Simulation summary

1. intermetallic Mg4PdAu2, (0001) thin film, approximately 15 Å thick, indexed in the unit cell of the ordered structure: DFT (LDA) DOS within ~0.2 eV of EF 0.369 states/eV per atom
2. intermetallic DyAgPb in P63mc: DFT (r2SCAN) DOS within ~0.2 eV of EF 1.669 states/eV per atom, spin polarization near the Fermi level -90.93 %, largest local magnetic moment (spin contribution) 4.671 μB
3. niobium nickel germanide NbNiGe in I4/mmm: hybrid DFT (HSE06) DOS within ~0.2 eV of EF 0.519 states/eV per atom
4. calcium lanthanum nitride Ca2LaN2 in R-3m: DFT-PBEsol DOS within ~0.2 eV of EF 0.208 states/eV per atom, G_VRH 17.18 GPa, VRH Young's modulus 46.10 GPa, c11 132.7 GPa, c12 38.65 GPa, c13 13.47 GPa
5. LaYSbO2 in I4mm, (100) surface, 5.9 Å film: hybrid DFT (HSE06) DOS within ~0.2 eV of EF 0.204 states/eV per atom
6. (010)-oriented intermetallic PdAu2Sn4 surface in C2/m, 8.3 Å thick layer: hybrid DFT (HSE06) DOS within ~0.2 eV of EF 0.417 states/eV per atom
7. Ca3Zn in Pnma, (100) surface, 7.9 Å film: DFT-PBEsol DOS within ~0.2 eV of EF 1.114 states/eV per atom
8. BaPdGa, (110) film, about 10 Å thick (on the ordered crystal's own axes), with La for the outermost Ba: DFT-PBEsol DOS within ~0.2 eV of EF 0.678 states/eV per atom
9. iron aluminum silicide Fe3AlSi2 in P4/mmm: DFT (r2SCAN) DOS within ~0.2 eV of EF 0.547 states/eV per atom
10. yttrium aluminum selenide Y3AlSe2, (001) thin film, ~13 Å thick, indexed on the ordered crystal's axes, outermost Y replaced by Lu: hybrid DFT (HSE06) DOS within ~0.2 eV of EF 0.146 states/eV per atom
11. intermetallic WPd4 in I4/m: WC DOS within ~0.2 eV of EF 0.750 states/eV per atom
12. intermetallic Y2IrNi in Amm2: TM DOS within ~0.2 eV of EF 0.687 states/eV per atom, mean Fermi speed 3.609 10⁵ m/s
13. CaFeNiAs2, (100) film, about 8 Å thick, with P for the outermost As: DFT-PBEsol DOS within ~0.2 eV of EF 0.720 states/eV per atom, spin polarization near the Fermi level -10.72 %, largest local magnetic moment (spin contribution) 1.503 μB
14. (110)-oriented intermetallic MgNbZn2 surface in P4/mmm, 8.3 Å thick layer: DFT (r2SCAN) (remark: doubtful) DOS within ~0.2 eV of EF 0.504 states/eV per atom
15. AlB2-type HfB2 in P6/mmm: vdW-DF-cx DOS within ~0.2 eV of EF 0.104 states/eV per atom
16. intermetallic V5Ru2Fe in I4/mmm: DFT-PBEsol DOS within ~0.2 eV of EF 0.843 states/eV per atom, G_VRH 106.2 GPa, VRH Young's modulus 280.0 GPa, c11 391.0 GPa, c12 202.6 GPa, c13 166.1 GPa
17. silver fluoride Ag5F6 in C2/m, (010) facet, 14.6 Å thick layer: hybrid DFT (HSE06) DOS within ~0.2 eV of EF 0.333 states/eV per atom
18. barium platinum phosphide Ba4PtP, (001) thin film, ~10 Å thick, indexed on the ordered crystal's axes, outermost Pt replaced by Pd: DFT-PBEsol DOS within ~0.2 eV of EF 0.945 states/eV per atom
19. CuAl8 in I4/mmm: DFT-PBEsol DOS within ~0.2 eV of EF 0.323 states/eV per atom, G_VRH 46.88 GPa, VRH Young's modulus 120.0 GPa, c11 158.0 GPa, c12 58.72 GPa, c13 57.99 GPa
20. Pd2Au2Al in I4/mmm: DFT (r2SCAN) DOS within ~0.2 eV of EF 0.278 states/eV per atom
21. LaCu3P2 in C2/m, (100) surface, 19.8 Å film: SOGGA DOS within ~0.2 eV of EF 0.346 states/eV per atom
22. magnesium lanthanum iridium silicide MgLaIrSi2 in I-4m2, (100) facet, 8.2 Å thick layer: DFT-PBEsol DOS within ~0.2 eV of EF 0.654 states/eV per atom
23. iron arsenide Fe3As in P63/mmc, (10-10) facet, 4.3 Å thick layer: DFT-PBEsol DOS within ~0.2 eV of EF 0.886 states/eV per atom, spin polarization near the Fermi level -25.11 %, largest local magnetic moment (spin contribution) 2.545 μB
24. (11-20)-oriented C1 N1 Sn2 Zr4 surface in P-3m1, 8.3 Å thick layer: TASK DOS within ~0.2 eV of EF 0.376 states/eV per atom
25. RuCo2Ni2Al5 in P4mm, (110) surface, 6.2 Å film: DFT-PBEsol DOS within ~0.2 eV of EF 0.566 states/eV per atom, largest local magnetic moment (spin contribution) 0.244 μB
26. MnP-type NiSi in Pnma, (001) surface, 13.8 Å film: DFT (r2SCAN) DOS within ~0.2 eV of EF 0.387 states/eV per atom
27. (100)-oriented intermetallic LaPdCuSn2 surface in P21/m, 9.1 Å thick layer: DFT (LDA) DOS within ~0.2 eV of EF 0.658 states/eV per atom
28. MgLa2Y in C2/m, (100) surface, 13.1 Å film: HISS DOS within ~0.2 eV of EF 0.978 states/eV per atom
29. yttrium cobalt phosphide YCo2P2 in P4/nmm, (100) facet, 7.7 Å thick layer: DFT-PBEsol DOS within ~0.2 eV of EF 0.651 states/eV per atom
30. tantalum molybdenum chromium nitride Ta2MoCrN4 in P-6m2, (11-20) facet, 4.2 Å thick layer: hybrid DFT (HSE06) DOS within ~0.2 eV of EF 0.312 states/eV per atom
31. (101)-oriented intermetallic CaCu4Zn2 surface in I4/mmm, 3.9 Å thick layer: r2SCAN+D4 (remark: doubtful: the k-mesh, or the interpolation on it, may be too coarse) DOS within ~0.2 eV of EF 0.315 states/eV per atom
32. intermetallic YPdNiIn, (110) thin film, ≈9-Å-thick layer: DFT (r2SCAN) DOS within ~0.2 eV of EF 0.576 states/eV per atom